Computed values

r2SCAN+rVV10 predicts that wurtzite AlN alloyed with Mg and Hf at 8.33% and 8.33% of the cation sites, respectively ((0001) film, biaxial strain ε = 0%, one Al40Mg4Hf4N48 quasirandom cell, lowest-lying unconstrained +P to −P path found, 48 f.u.) has a cell volume per cation at the saddle point of 22.03 Å³, a c/a at the transition state of 1.595 and a calculated energy gap (at the transition state) of 3.1 eV. TASK gives an O vacancy near the interface of SiO2 on Si3N4 (model 2) (d = 3.2 Å from interface 1 into a-SiO2, local coordination 2 × Si) (remark: one site in one model; the same calculation in HSE06 missed its lab check) an effective correlation energy U_eff at charge state +1 of -1.38 eV and an effective correlation energy U_eff at charge state 0 of 5.08 eV.